At the PBEsol level, a 5-atom Au cluster on bare tetragonal W2N(001), of the β-Mo2N type (lowest heaped or upright form) (remark: the surface is metastable, as it has a lower form) shows a shortest Au-Au distance in the cluster of 2.64 angstrom, a shortest distance to a surface W atom of 2.58 angstrom, a Bader net charge on the supported cluster (positive = electron-deficient) of -1.85 e, a Hirshfeld net spin population N↑ − N↓ of the cluster of 0.0 Bohr magnetons and an adhesion energy relative to the free cluster frozen in its supported geometry (positive = bound) of 10.80 eV. According to PBEsol, adsorbed Au cluster of size n = 4 on Ti(0001) (lowest-energy structure lying parallel to the surface) (remark: the program warned about an electronic state; the slab's magnetism may be an artefact) has a shortest Au-Au distance in the cluster of 3.17 angstrom, a shortest distance to a surface Ti atom of 2.55 angstrom, a Hirshfeld net spin population N↑ − N↓ of the cluster of 0.0 Bohr magnetons and an adhesion energy relative to the free cluster frozen in its supported geometry (positive = bound) of 15.54 eV. At the r²SCAN+rVV10 level, a 6-atom Au cluster on Ru(0001), with a quarter layer of O in hcp hollows (2×2) (lowest heaped or upright form) (remark: the slab's magnetism may be an artefact) shows a shortest Au-Au distance in the cluster of 2.68 angstrom, a shortest distance to a surface Ru atom of 2.69 angstrom, a Bader net charge on the supported cluster (positive = electron-deficient) of -0.64 e, a Hirshfeld net spin population N↑ − N↓ of the cluster of 0.0 Bohr magnetons and an adhesion energy relative to the free cluster frozen in its supported geometry (positive = bound) of 10.21 eV. According to r²SCAN+rVV10, Au_5 on TiN(111) whose next N layer is fully replaced by NH (most stable structure that is 3D or stands on the surface) (remark: an idealized termination) has a shortest Au-Au distance in the cluster of 2.57 angstrom, a shortest distance to a surface N atom of 2.11 angstrom, a Bader net charge on the supported cluster (positive = electron-deficient) of -0.37 e, a Hirshfeld net spin population N↑ − N↓ of the cluster of 0.4 Bohr magnetons and an adhesion energy relative to the free cluster frozen in its supported geometry (positive = bound) of 2.67 eV. According to r²SCAN+rVV10, Au_5 cluster on the clean TaC(100) surface (lowest-energy structure lying parallel to the surface) has a shortest Au-Au distance in the cluster of 2.61 angstrom, a shortest distance to a surface Ta atom of 2.65 angstrom, a Bader net charge on the supported cluster (positive = electron-deficient) of -1.64 e, a Hirshfeld net spin population N↑ − N↓ of the cluster of 0.0 Bohr magnetons and an adhesion energy relative to the free cluster frozen in its supported geometry (positive = bound) of 9.01 eV. At the r²SCAN+rVV10 level, adsorbed Au cluster of size n = 6 on Cu(100) (most stable structure that is 3D or stands on the surface) shows a shortest Au-Au distance in the cluster of 2.72 angstrom, a shortest distance to a surface Cu atom of 2.48 angstrom, a Bader net charge on the supported cluster (positive = electron-deficient) of -1.47 e, a Hirshfeld net spin population N↑ − N↓ of the cluster of 0.0 Bohr magnetons and an adhesion energy relative to the free cluster frozen in its supported geometry (positive = bound) of 12.77 eV. According to r²SCAN+rVV10, a 3-atom Au cluster on bare Ge(100), with buckled dimers (p(2×2)) (lowest heaped or upright form) (remark: may include a change of the surface itself; an atom lies within the surface) has a shortest Au-Au distance in the cluster of 2.63 angstrom, a shortest distance to a surface Ge atom of 2.41 angstrom, a Bader net charge on the supported cluster (positive = electron-deficient) of -0.71 e, a Hirshfeld net spin population N↑ − N↓ of the cluster of 0.0 Bohr magnetons and an adhesion energy relative to the free cluster frozen in its supported geometry (positive = bound) of 5.35 eV. At the PBEsol level, a supported Au_6 cluster on θ-TaN(0001) terminated by a complete NH layer at the next N positions (most stable structure that is 3D or stands on the surface) (remark: an idealized termination) shows a shortest Au-Au distance in the cluster of 2.59 angstrom, a shortest distance to a surface N atom of 2.23 angstrom, a Bader net charge on the supported cluster (positive = electron-deficient) of -0.30 e, a Hirshfeld net spin population N↑ − N↓ of the cluster of 0.0 Bohr magnetons and an adhesion energy relative to the free cluster frozen in its supported geometry (positive = bound) of 1.23 eV. At the r²SCAN+rVV10 level, a 2-atom Au cluster on bare Si(100), with buckled dimers (p(2×2)) (lowest flat-lying form) (remark: may include a change of the surface itself) shows a shortest Au-Au distance in the cluster of 3.42 angstrom, a shortest distance to a surface Si atom of 2.42 angstrom, a Hirshfeld net spin population N↑ − N↓ of the cluster of 0.0 Bohr magnetons and an adhesion energy relative to the free cluster frozen in its supported geometry (positive = bound) of 6.78 eV. At the r²SCAN+rVV10 level, a 3-atom Au cluster on bare MgO(100) (lowest flat-lying form) (remark: the program warned about an electronic state; the flat form isn't level) shows a shortest Au-Au distance in the cluster of 2.58 angstrom, a shortest distance to a surface O atom of 2.34 angstrom, a Bader net charge on the supported cluster (positive = electron-deficient) of -0.50 e, a Hirshfeld net spin population N↑ − N↓ of the cluster of 0.8 Bohr magnetons and an adhesion energy relative to the free cluster frozen in its supported geometry (positive = bound) of 2.28 eV.